IM3 for H₂O attack on the Si-O bond of Si(OSiH3)2(OH)-OH (SiO2 cluster model) in aqueous solution, 3 further explicit waters, in pure water, associative path; at this point: adduct by ωB97M-V/SMD//B3LYP-D4 => Wiberg bond order (WBO) of the silicon–oxygen bond to the leaving group 0.37, IAO charge on the central Si atom 1.87 e, leaving-oxygen IAO charge -0.72 e
the first transition state in the aqueous cleavage of the Si-O bond of Si(NH2)3-OSiH3 (a cluster model of silicon oxynitride) by HF2⁻ with NH4⁺, 3 further explicit waters, etchant at 1 mol/L, its parts already together, associative path; at this point: Si-F forms by ωB97M-V/SMD//B3LYP-D4 => Wiberg bond order (WBO) of the silicon–oxygen bond to the leaving group 0.70, IAO charge on the central Si atom 1.81 e, leaving-oxygen IAO charge -1.02 e, Si-F Wiberg bond order (forming bond) 0.13
second saddle point along the aqueous acid-hydrolysis pathway for Si-O bond scission in Si(OSiH3)F2-OSiH3 by H3O⁺ (SiO2 cluster model), 4 further explicit waters, etchant at 1 mol/L, associative path; at this point: 2 H transfers by ωB97M-V/SMD//B3LYP-D4 => Wiberg bond order (WBO) of the silicon–oxygen bond to the leaving group 0.47, IAO charge on the central Si atom 1.97 e, leaving-oxygen IAO charge -0.92 e
third intermediate in the aqueous cleavage of the Si-O bond of Si(OSiH3)F2-OSiH3 (a cluster model of SiO2) by acid hydrolysis with H3O⁺, 1 further explicit water, etchant at 1 mol/L, associative path; at this point: adduct by ωB97M-V/SMD//B3LYP-D4 => Wiberg bond order (WBO) of the silicon–oxygen bond to the leaving group 0.73, IAO charge on the central Si atom 2.03 e, leaving-oxygen IAO charge -1.02 e
fifth transition state in the aqueous cleavage of the Si-O bond of SiF3-OHf(OH)3 (a cluster model of a silicate of Hf) by water (helped by H3PO4), 3 further explicit waters, etchant at 1 mol/L, associative path; at this point: Si-O breaks by ωB97M-V/SMD//B3LYP-D4 => Wiberg bond order (WBO) of the silicon–oxygen bond to the leaving group 0.15, IAO charge on the central Si atom 1.98 e, leaving-oxygen IAO charge -0.82 e
intermediate in the aqueous cleavage of the Si-O bond of Si(CH3)(OH)2-OSiH3 (a cluster model of a low-k organosilicate) by acid hydrolysis with H3O⁺, 6 further explicit waters, etchant at 1 mol/L, associative path; at this point: adduct by ωB97M-V/SMD//B3LYP-D4 => Wiberg bond order (WBO) of the silicon–oxygen bond to the leaving group 0.35, IAO charge on the central Si atom 1.78 e, leaving-oxygen IAO charge -0.84 e
SiF3-OSi(OH)3 (SiO2 cluster model) + F⁻ at TS1 of aqueous Si-O bond cleavage, no further explicit waters, etchant at 1 mol/L, associative path; at this point: Si-F forms by ωB97M-V/SMD//B3LYP-D4 => Wiberg bond order (WBO) of the silicon–oxygen bond to the leaving group 0.81, IAO charge on the central Si atom 2.13 e, leaving-oxygen IAO charge -1.03 e, Si-F Wiberg bond order (forming bond) 0.06
initial intermediate in aqueous-phase Si–O bond breaking by H3PO4 in the Si(OH)F2–OSiH3 cluster model of SiO2, no further explicit waters, etchant at 1 mol/L, associative path; at this point: adduct by ωB97M-V/SMD//B3LYP-D4 => Wiberg bond order (WBO) of the silicon–oxygen bond to the leaving group 0.71, IAO charge on the central Si atom 1.99 e, leaving-oxygen IAO charge -1.02 e
first transition state in the aqueous cleavage of the Si-O bond of Si(OH)3-OH by H3PO4, 6 further explicit waters, etchant at 1 mol/L, associative path; at this point: Si-O forms by ωB97M-V/SMD//B3LYP-D4 => Wiberg bond order (WBO) of the silicon–oxygen bond to the leaving group 0.68, IAO charge on the central Si atom 1.89 e, leaving-oxygen IAO charge -0.88 e, Si-O Wiberg bond order (forming bond) 0.26
third intermediate in the aqueous cleavage of the Si-O bond of Si(OH)F2-OSiH3 (a cluster model of SiO2) by acid hydrolysis with H3O⁺, 2 further explicit waters, etchant at 1 mol/L, associative path; at this point: adduct by ωB97M-V/SMD//B3LYP-D4 => Wiberg bond order (WBO) of the silicon–oxygen bond to the leaving group 0.38, IAO charge on the central Si atom 2.00 e, leaving-oxygen IAO charge -0.83 e
TS3 for Si–O bond cleavage in Si(OSiH3)2(OH)-OH (SiO2 cluster model) by aqueous H2PO4⁻, 3 further explicit waters, etchant at 1 mol/L, associative path; at this point: Si-O breaks by ωB97M-V/SMD//B3LYP-D4 => Wiberg bond order (WBO) of the silicon–oxygen bond to the leaving group 0.25, IAO charge on the central Si atom 1.89 e, leaving-oxygen IAO charge -0.75 e
TS1 (Si(OH)2F-OSiH3 + HF, Si–O cleavage, SiO2 cluster model, aq.), 6 further explicit waters, etchant at 1 mol/L, associative path; at this point: Si-F forms by ωB97M-V/SMD//B3LYP-D4 => Wiberg bond order (WBO) of the silicon–oxygen bond to the leaving group 0.71, IAO charge on the central Si atom 1.96 e, leaving-oxygen IAO charge -1.02 e, Si-F Wiberg bond order (forming bond) 0.20
first transition state in the aqueous cleavage of the Si-O bond of Si(OH)3-OH by water, 6 further explicit waters, in pure water, associative path; at this point: Si-O forms and H transfer by ωB97M-V/SMD//B3LYP-D4 => Wiberg bond order (WBO) of the silicon–oxygen bond to the leaving group 0.59, IAO charge on the central Si atom 1.88 e, leaving-oxygen IAO charge -0.91 e, Si-O Wiberg bond order (forming bond) 0.46
fourth transition state in the aqueous cleavage of the Si-O bond of SiF3-OZr(OH)3 (a cluster model of a silicate of Zr) by HF with H3O⁺, 3 further explicit waters, etchant at 1 mol/L, its parts already together, associative path; at this point: Si-O breaks and H transfer by ωB97M-V/SMD//B3LYP-D4 => Wiberg bond order (WBO) of the silicon–oxygen bond to the leaving group 0.10, IAO charge on the central Si atom 2.03 e, leaving-oxygen IAO charge -0.78 e
third transition state in the aqueous cleavage of the Si-O bond of Si(OH)3-OH by water (helped by F⁻), 3 further explicit waters, etchant at 1 mol/L, associative path; at this point: Si-O breaks by ωB97M-V/SMD//B3LYP-D4 => Wiberg bond order (WBO) of the silicon–oxygen bond to the leaving group 0.24, IAO charge on the central Si atom 1.89 e, leaving-oxygen IAO charge -0.74 e
the second intermediate in the aqueous cleavage of the Si-O bond of Si(OH)2F-OSi(OH)3 (a cluster model of SiO2) by H3PO4, 1 further explicit water, etchant at 1 mol/L, associative path; at this point: adduct by ωB97M-V/SMD//B3LYP-D4 => Wiberg bond order (WBO) of the silicon–oxygen bond to the leaving group 0.34, IAO charge on the central Si atom 1.95 e, leaving-oxygen IAO charge -0.85 e
first transition state for hydrolysis of the Si-O bond of the SiO2 cluster model Si(OH)F2-OSiH3 in aqueous solution, no further explicit waters, etchant at 1 mol/L, associative path; at this point: Si-O forms by ωB97M-V/SMD//B3LYP-D4 => Wiberg bond order (WBO) of the silicon–oxygen bond to the leaving group 0.74, IAO charge on the central Si atom 2.02 e, leaving-oxygen IAO charge -1.02 e, Si-O Wiberg bond order (forming bond) 0.20
second intermediate in the aqueous cleavage of the Si-O bond of Si(C6H5)(OH)2-OSiH3 (a cluster model of a low-k film or a silane's monolayer) by HF, 3 further explicit waters, etchant at 1 mol/L, associative path; at this point: adduct by ωB97M-V/SMD//B3LYP-D4 => Wiberg bond order (WBO) of the silicon–oxygen bond to the leaving group 0.35, IAO charge on the central Si atom 1.83 e, leaving-oxygen IAO charge -0.86 e, Si-F Wiberg bond order (new bond) 0.51
second transition state in the aqueous cleavage of the Si-O bond of Si(NH2)(OH)2-OSiH3 (a cluster model of silicon oxynitride) by two HF, 3 further explicit waters, etchant at 1 mol/L, its parts already together, associative path; at this point: Si-F forms and 3 H transfers by ωB97M-V/SMD//B3LYP-D4 => Wiberg bond order (WBO) of the silicon–oxygen bond to the leaving group 0.61, IAO charge on the central Si atom 1.88 e, leaving-oxygen IAO charge -1.04 e, Si-F Wiberg bond order (forming bond) 0.21
second transition state in the aqueous cleavage of the Si-O bond of Si-OH at a bridgehead of the cage Si(OSiH2O)3SiH (a cluster model of SiO2) by acid hydrolysis with H3O⁺, 3 further explicit waters, etchant at 1 mol/L, associative path; at this point: Si-O breaks and H transfer by ωB97M-V/SMD//B3LYP-D4 => Wiberg bond order (WBO) of the silicon–oxygen bond to the leaving group 0.33, IAO charge on the central Si atom 1.89 e, leaving-oxygen IAO charge -0.69 e
the intermediate in the aqueous cleavage of the Si-O bond of Si(OH)3-OSi(OH)2F (a cluster model of SiO2) by OH⁻, 3 further explicit waters, etchant at 1 mol/L, associative path; at this point: adduct by ωB97M-V/SMD//B3LYP-D4 => Wiberg bond order (WBO) of the silicon–oxygen bond to the leaving group 0.53, IAO charge on the central Si atom 1.87 e, leaving-oxygen IAO charge -1.03 e
transition state 2 for aqueous-phase rupture of the Si–O bond by F⁻ in a Si(OSiH3)F2-OSiH3 cluster representing SiO2, 1 further explicit water, etchant at 1 mol/L, associative path; at this point: Si-O forms by ωB97M-V/SMD//B3LYP-D4 => Wiberg bond order (WBO) of the silicon–oxygen bond to the leaving group 0.63, IAO charge on the central Si atom 1.97 e, leaving-oxygen IAO charge -1.03 e, Si-O Wiberg bond order (forming bond) 0.07
second intermediate in the aqueous cleavage of the Si-O bond of Si(OH)3-OSi(NH2)3 (a cluster model of silicon oxynitride) by water, 3 further explicit waters, in pure water, associative path; at this point: adduct by ωB97M-V/SMD//B3LYP-D4 => Wiberg bond order (WBO) of the silicon–oxygen bond to the leaving group 0.48, IAO charge on the central Si atom 1.86 e, leaving-oxygen IAO charge -1.00 e
third transition state in the aqueous cleavage of the Si-O bond of Si(OH)3-OHf(OH)3 (a cluster model of a silicate of Hf) by H3PO4, 3 further explicit waters, etchant at 1 mol/L, associative path; at this point: H transfer by ωB97M-V/SMD//B3LYP-D4 => Wiberg bond order (WBO) of the silicon–oxygen bond to the leaving group 0.61, IAO charge on the central Si atom 1.88 e, leaving-oxygen IAO charge -0.85 e